monoclinic CuBiSb₂ [C2/m, monoclinic] by r2SCAN+rVV10 -> density 7.97 g/cm³, energy above competing phases 35 meV/atom, cohesive energy 3.04 eV/atom, states at Fermi level 0.28 per eV per atom
monoclinic Hf₅B₂ [C2/m, monoclinic] by r2SCAN -> density 12.73 g/cm³, energy above competing phases 15 meV/atom, cohesive energy 6.76 eV/atom, states at Fermi level 0.41 per eV per atom
triclinic RbInGeCl₆ [P-1, triclinic] by r2SCAN -> density 3.02 g/cm³, energy above competing phases 12 meV/atom, cohesive energy 3.10 eV/atom
monoclinic YNiNbO₅ [Pc, monoclinic] by r2SCAN+U -> density 5.68 g/cm³, energy above competing phases 56 meV/atom
triclinic P₂O₂Te [P1, triclinic] by r2SCAN+rVV10 -> density 3.85 g/cm³, energy above competing phases 67 meV/atom, cohesive energy 4.20 eV/atom, states at Fermi level 0.05 per eV per atom
monoclinic AgGeSiTe₄ [P2/c, monoclinic] by r2SCAN+rVV10 -> density 5.41 g/cm³, energy above competing phases 11 meV/atom
triclinic Mg₃WP₄ [P1, triclinic] by r2SCAN+rVV10 -> density 4.28 g/cm³, energy above competing phases 149 meV/atom, cohesive energy 4.02 eV/atom, states at Fermi level 0.03 per eV per atom
tetragonal CoMnN [P4/mmm, tetragonal] by r2SCAN -> density 6.85 g/cm³, energy above competing phases 145 meV/atom, cohesive energy 4.49 eV/atom, states at Fermi level 0.43 per eV per atom